loss of a C atom from CH2C* to the Ir(211) surface, leaving CH2* + C* by harmonic transition-state theory on rev-vdW-DF2 (remark: this method missed its lab check on barriers) → 200 °C forward rate constant, log10(k/s⁻¹) -3.1, 300 °C forward rate constant, log10(k/s⁻¹) -0.2, 400 °C forward rate constant, log10(k/s⁻¹) 1.8, log10 of the reverse rate coefficient in s⁻¹ per surface site at 300 °C, for unit coverages of the reacting species -1.0
the reaction MoO2Cl* → MoOCl* + O* on Mo(110) precovered with 8.0 O per nm², 1.12 nm² cell by harmonic transition-state theory on optB88-vdW//rev-vdW-DF2 (remark: the same calculation in rev-vdW-DF2 missed its lab check on clean surfaces' barriers; the layer rearranges into a higher form than its reference, and a lower one may exist; the barrier may be too high, as the path starts above the reactants' lowest state; the saddle has no imaginary mode on a rigid slab) → 200 °C forward rate constant, log10(k/s⁻¹) 5.6, 300 °C forward rate constant, log10(k/s⁻¹) 6.8, 400 °C forward rate constant, log10(k/s⁻¹) 7.7